DFT results

[r2SCAN] CeTi₄N₆ (Cmcm), neutral N vacancy, N-rich: energy of formation = 2.43 eV
[r2SCAN] GdCuSb₂ (P4/nmm), (102) surface plane: specific surface energy = 0.74 J/m²
[r2SCAN+U] Bi₂FeO₆ (P321): volume per atom = 12.9 A^3/atom
[HSE06] SrCu₂GeS₄ (P3₁21): theoretical E_gap = 2.49 eV; vs measured: SrCu2GeS4 (trigonal): band gap 2.8 eV
[r2SCAN] ThRuAsN (P4/nmm): net spin moment = 0.00 μB/atom
[r2SCAN+rVV10] In₂Ta₂NbS₆ (R32): elongation of the Wulff shape = 1, flatness of the Wulff polyhedron = 4.145, Wulff area ratio A_{hkl}/A_total for the dominant form = 67 %, mean specific surface energy of the Wulff polyhedron = 0.47 J/m², formation energy E_f of 5 nm NPs = -0.974 eV atom⁻¹, sphericity of the Wulff shape = 0.67
[r2SCAN] Co₃In₂O₈ (C2/m): ΔEf = -1.47 eV atom⁻¹
[r2SCAN] ScInTe₂ (R3̄m): net spin moment = 0.00 μB/atom